According to r2SCAN, trigonal ZrNb3Ga2C2 (#156) has an unscreened Drude ħω_p of 3.55 eV, a minimum unscreened ħω_p over polarizations of 2.84 eV, a position of the lowest plasmon resonance of 18.63 eV, an opaque-surface solar absorptance α_sol of 47 %, a luminous transmittance of a 10 nm thick film of 23 % and a hyperbolic spectral bandwidth Δ(ħω) of 0.00 eV.
According to r2SCAN, tetragonal Sc2MnGe2 (#127) has an unscreened Drude ħω_p of 2.88 eV, a minimum unscreened ħω_p over polarizations of 2.60 eV, a position of the lowest plasmon resonance of 16.31 eV, an opaque-surface solar absorptance α_sol of 51 %, a luminous transmittance of a 10 nm thick film of 33 % and a hyperbolic spectral bandwidth Δ(ħω) of 0.00 eV.
According to r2SCAN, cubic Y3Ru3InGa8 (#221) has an unscreened Drude ħω_p of 3.38 eV, a position of the lowest plasmon resonance of 15.18 eV, an opaque-surface solar absorptance α_sol of 46 %, a luminous transmittance of a 10 nm thick film of 20 % and an average imaginary part of the interband relative permittivity (800–2500 nm) of 23.
At the r2SCAN level, orthorhombic Y6Ag5Al (#65) shows an unscreened Drude ħω_p of 3.16 eV, a minimum unscreened ħω_p over polarizations of 3.00 eV, a position of the lowest plasmon resonance of 11.50 eV, a plasmonic quality factor −ε1/ε2 at 633 nm of 0.28, an opaque-surface solar absorptance α_sol of 42 % and a luminous transmittance of a 10 nm thick film of 42 %.
At the r2SCAN level, ZrTa2Sn (Cmcm) shows an unscreened Drude ħω_p of 3.89 eV, a minimum unscreened ħω_p over polarizations of 2.34 eV, a position of the lowest plasmon resonance of 18.12 eV, an opaque-surface solar absorptance α_sol of 44 %, a luminous transmittance of a 10 nm thick film of 24 % and a hyperbolic spectral bandwidth Δ(ħω) of 0.00 eV.
At the r2SCAN level, monoclinic Pd3Bi2Sb2 (#12) shows an unscreened Drude ħω_p of 4.92 eV, a minimum unscreened ħω_p over polarizations of 4.43 eV, a position of the lowest plasmon resonance of 15.08 eV, a plasmonic quality factor −ε1/ε2 at 633 nm of 0.58, an opaque-surface solar absorptance α_sol of 32 % and a luminous transmittance of a 10 nm thick film of 22 %.
According to r2SCAN, orthorhombic Zr3CSb (#63) has an unscreened Drude ħω_p of 3.11 eV, a minimum unscreened ħω_p over polarizations of 2.29 eV, a position of the lowest plasmon resonance of 17.84 eV, an opaque-surface solar absorptance α_sol of 49 %, a luminous transmittance of a 10 nm thick film of 31 % and a hyperbolic spectral bandwidth Δ(ħω) of 0.00 eV.
According to r2SCAN, tetragonal In4GaSn (#123) has an unscreened Drude ħω_p of 9.80 eV, a minimum unscreened ħω_p over polarizations of 9.59 eV, a position of the lowest plasmon resonance of 11.81 eV, a plasmonic quality factor −ε1/ε2 at 633 nm of 2.1, an opaque-surface solar absorptance α_sol of 10 % and a luminous transmittance of a 10 nm thick film of 13 %.
At the r2SCAN level, orthorhombic Ti5TaRu6 (#71) shows an unscreened Drude ħω_p of 4.36 eV, a minimum unscreened ħω_p over polarizations of 4.23 eV, a position of the lowest plasmon resonance of 10.68 eV, an opaque-surface solar absorptance α_sol of 44 %, a luminous transmittance of a 10 nm thick film of 11 % and a hyperbolic spectral bandwidth Δ(ħω) of 0.00 eV.
According to r2SCAN, tetragonal CaMg2Cu4 (#139) has an unscreened Drude ħω_p of 5.86 eV, a minimum unscreened ħω_p over polarizations of 5.57 eV, a position of the lowest plasmon resonance of 11.58 eV, a plasmonic quality factor −ε1/ε2 at 633 nm of 1.8, an opaque-surface solar absorptance α_sol of 24 % and a luminous transmittance of a 10 nm thick film of 37 %.
At the r2SCAN level, ScPt9Sb2 (P4/mmm) shows an unscreened Drude ħω_p of 2.29 eV, a minimum unscreened ħω_p over polarizations of 1.80 eV, a position of the lowest plasmon resonance of 22.89 eV, an opaque-surface solar absorptance α_sol of 44 %, a luminous transmittance of a 10 nm thick film of 12 % and a hyperbolic spectral bandwidth Δ(ħω) of 0.00 eV.
At the r2SCAN level, CrMnRuSb (F-43m) shows an unscreened Drude ħω_p of 2.60 eV, a position of the lowest plasmon resonance of 20.01 eV, an opaque-surface solar absorptance α_sol of 53 %, a luminous transmittance of a 10 nm thick film of 22 % and an average imaginary part of the interband relative permittivity (800–2500 nm) of 17.
According to r2SCAN, Ba3Ag2In3 (C2/m) has an unscreened Drude ħω_p of 3.01 eV, a minimum unscreened ħω_p over polarizations of 2.04 eV, a position of the lowest plasmon resonance of 8.83 eV, a plasmonic quality factor −ε1/ε2 at 633 nm of 0.64, an opaque-surface solar absorptance α_sol of 38 % and a luminous transmittance of a 10 nm thick film of 42 %.
According to r2SCAN, HfNb4Mn5 (P4/mmm) has an unscreened Drude ħω_p of 4.58 eV, a minimum unscreened ħω_p over polarizations of 4.20 eV, a position of the lowest plasmon resonance of 11.26 eV, an opaque-surface solar absorptance α_sol of 41 %, a luminous transmittance of a 10 nm thick film of 9 % and a hyperbolic spectral bandwidth Δ(ħω) of 0.00 eV.
At the r2SCAN level, Tm3Cu4Sn4 (Immm) shows an unscreened Drude ħω_p of 3.24 eV, a minimum unscreened ħω_p over polarizations of 2.59 eV, a position of the lowest plasmon resonance of 14.44 eV, an opaque-surface solar absorptance α_sol of 49 %, a luminous transmittance of a 10 nm thick film of 24 % and a hyperbolic spectral bandwidth Δ(ħω) of 0.00 eV.
At the r2SCAN level, CaMg5Sn6 (C2/m) shows an unscreened Drude ħω_p of 5.30 eV, a minimum unscreened ħω_p over polarizations of 2.14 eV, a position of the lowest plasmon resonance of 12.67 eV, an opaque-surface solar absorptance α_sol of 33 %, a luminous transmittance of a 10 nm thick film of 16 % and a hyperbolic spectral bandwidth Δ(ħω) of 0.65 eV.
At the r2SCAN level, tetragonal VCo6Si (#123) shows an unscreened Drude ħω_p of 3.88 eV, a minimum unscreened ħω_p over polarizations of 3.59 eV, a position of the lowest plasmon resonance of 17.24 eV, a plasmonic quality factor −ε1/ε2 at 633 nm of 0.19, an opaque-surface solar absorptance α_sol of 36 % and a luminous transmittance of a 10 nm thick film of 14 %.
At the r2SCAN level, orthorhombic SrMgCuZn2 (#44) shows an unscreened Drude ħω_p of 6.06 eV, a minimum unscreened ħω_p over polarizations of 5.74 eV, a position of the lowest plasmon resonance of 10.96 eV, a plasmonic quality factor −ε1/ε2 at 633 nm of 2.3, an opaque-surface solar absorptance α_sol of 23 % and a luminous transmittance of a 10 nm thick film of 43 %.
At the r2SCAN level, monoclinic Mg2TiPd8 (#12) shows an unscreened Drude ħω_p of 3.12 eV, a minimum unscreened ħω_p over polarizations of 2.54 eV, a plasmonic quality factor −ε1/ε2 at 633 nm of 0.24, an opaque-surface solar absorptance α_sol of 35 %, a luminous transmittance of a 10 nm thick film of 15 % and a hyperbolic spectral bandwidth Δ(ħω) of 0.00 eV.
At the r2SCAN level, tetragonal Sc2RhPt (#123) shows an unscreened Drude ħω_p of 6.38 eV, a minimum unscreened ħω_p over polarizations of 5.76 eV, a position of the lowest plasmon resonance of 11.57 eV, a plasmonic quality factor −ε1/ε2 at 633 nm of 0.81, an opaque-surface solar absorptance α_sol of 37 % and a luminous transmittance of a 10 nm thick film of 54 %.
According to r2SCAN, orthorhombic Y3Mg9Ag2 (#71) has an unscreened Drude ħω_p of 3.45 eV, a minimum unscreened ħω_p over polarizations of 3.22 eV, a position of the lowest plasmon resonance of 11.41 eV, a plasmonic quality factor −ε1/ε2 at 633 nm of 0.66, an opaque-surface solar absorptance α_sol of 32 % and a luminous transmittance of a 10 nm thick film of 34 %.
According to r2SCAN, cubic Ru2HfGa (#225) has an unscreened Drude ħω_p of 4.60 eV, a position of the lowest plasmon resonance of 15.26 eV, an opaque-surface solar absorptance α_sol of 49 %, a luminous transmittance of a 10 nm thick film of 21 % and an average imaginary part of the interband relative permittivity (800–2500 nm) of 16.
According to r2SCAN, Au3GeSb (C2/m) has an unscreened Drude ħω_p of 4.45 eV, a minimum unscreened ħω_p over polarizations of 3.50 eV, a position of the lowest plasmon resonance of 11.99 eV, a plasmonic quality factor −ε1/ε2 at 633 nm of 0.34, an opaque-surface solar absorptance α_sol of 34 % and a luminous transmittance of a 10 nm thick film of 18 %.
At the r2SCAN level, monoclinic Zr6C5O (#12) shows an unscreened Drude ħω_p of 4.81 eV, a position of the lowest plasmon resonance of 16.15 eV, an opaque-surface solar absorptance α_sol of 55 %, a luminous transmittance of a 10 nm thick film of 46 %, a hyperbolic spectral bandwidth Δ(ħω) of 0.00 eV and an average imaginary part of the interband relative permittivity (800–2500 nm) of 10.
According to r2SCAN, LaRh2PtB (P4/mmm) has an unscreened Drude ħω_p of 2.58 eV, a minimum unscreened ħω_p over polarizations of 2.12 eV, a position of the lowest plasmon resonance of 13.42 eV, an opaque-surface solar absorptance α_sol of 48 %, a luminous transmittance of a 10 nm thick film of 18 % and a hyperbolic spectral bandwidth Δ(ħω) of 0.00 eV.
At the r2SCAN level, monoclinic BaAu4Sn4 (#12) shows an unscreened Drude ħω_p of 4.30 eV, a minimum unscreened ħω_p over polarizations of 3.33 eV, a position of the lowest plasmon resonance of 10.91 eV, a plasmonic quality factor −ε1/ε2 at 633 nm of 0.49, an opaque-surface solar absorptance α_sol of 35 % and a luminous transmittance of a 10 nm thick film of 27 %.
At the r2SCAN level, tetragonal Pd6ZnAl (#123) shows an unscreened Drude ħω_p of 5.64 eV, a minimum unscreened ħω_p over polarizations of 5.44 eV, a plasmonic quality factor −ε1/ε2 at 633 nm of 0.10, an opaque-surface solar absorptance α_sol of 34 %, a luminous transmittance of a 10 nm thick film of 18 % and a hyperbolic spectral bandwidth Δ(ħω) of 0.00 eV.
According to r2SCAN, tetragonal La2Cu2AsO2Te (#99) has an unscreened Drude ħω_p of 2.36 eV, a minimum unscreened ħω_p over polarizations of 0.43 eV, a position of the lowest plasmon resonance of 1.39 eV, a width Δ(ħω) of the transparency band above the plasmon of 0.87 eV, an opaque-surface solar absorptance α_sol of 68 % and a luminous transmittance of a 10 nm thick film of 78 %.
According to r2SCAN, tetragonal Ca2Ni3RhSi4 (#115) has an unscreened Drude ħω_p of 4.33 eV, a minimum unscreened ħω_p over polarizations of 2.74 eV, a position of the lowest plasmon resonance of 16.99 eV, a plasmonic quality factor −ε1/ε2 at 633 nm of 0.39, an opaque-surface solar absorptance α_sol of 38 % and a luminous transmittance of a 10 nm thick film of 33 %.
According to r2SCAN, hexagonal La3Mg3PdIn2 (#189) has an unscreened Drude ħω_p of 2.51 eV, a minimum unscreened ħω_p over polarizations of 2.46 eV, a position of the lowest plasmon resonance of 11.46 eV, a plasmonic quality factor −ε1/ε2 at 633 nm of 0.20, an opaque-surface solar absorptance α_sol of 42 % and a luminous transmittance of a 10 nm thick film of 27 %.
According to r2SCAN, trigonal Pt2Ga3 (#164) has an unscreened Drude ħω_p of 5.41 eV, a minimum unscreened ħω_p over polarizations of 4.09 eV, an opaque-surface solar absorptance α_sol of 44 %, a luminous transmittance of a 10 nm thick film of 22 % and an average imaginary part of the interband relative permittivity (800–2500 nm) of 20.
According to r2SCAN, hexagonal Ta2VB6 (#191) has an unscreened Drude ħω_p of 6.32 eV, a minimum unscreened ħω_p over polarizations of 6.17 eV, a position of the lowest plasmon resonance of 23.96 eV, a plasmonic quality factor −ε1/ε2 at 633 nm of 0.49, an opaque-surface solar absorptance α_sol of 32 % and a luminous transmittance of a 10 nm thick film of 27 %.